Simulation summary

| Compound | Case | Theory | Remark | Excess migration barrier over bulk for the easiest direction [eV] | Migration barrier in the easiest direction minus the bulk's, plus the segregation energy [eV] |
|---|---|---|---|---|---|
| diffusion of the interstitial C along the coincidence interface of Si-terminated CoSi2(111) with β-Si3N4(0001) | 4:1 surface unit cells, twist angle 0°, in-plane strain in Si3N4 of -1.2% and -1.2% | r2SCAN | this method missed its lab check; an idealized interface; the defect's lowest form includes an antisite, and might come apart; some host atoms leave their sites in the lowest form; depends on the coverage, as the cell is narrow | 0.10 | -0.81 |
| diffusion of the interstitial F along the (101) twin boundary in C54 TiSi2 | with a the shortest axis and c the longest | r2SCAN | not checked against measurements; some host atoms leave their sites in the lowest form | 0.53 | 0.20 |